Calculated properties

Calculations on Ru_i in Si (charge +1, spin 1/2, about D2d symmetry) with PBEsol on HSE06 geometries yield an integrated spin density summed over all Ru sites of 0.37 electrons and an integrated spin density summed over all Si sites of 0.63 electrons.